DFT results

r²SCAN run on CuAu-type As2GaIn, Te-vacancy pair (Te(As)–Vac(As)), (001) layers occupied alternately by In and Ga (in practice a mostly random solid solution), charge q = 0 (remark: such values missed their lab check; one k-point can split like atoms by about 0.3 eV) finished: initial-state As 3d core-level binding-energy shift relative to the perfect crystal (single atom 5.6 Å from the defect center, lower value of the 2 inequivalent sites at that distance) = 0.00 eV, As 3d BE shift vs. defect-free bulk in the initial-state approximation (single atom 5.6 Å from the defect centre, higher-valued of 2 environments at this distance) = 0.20 eV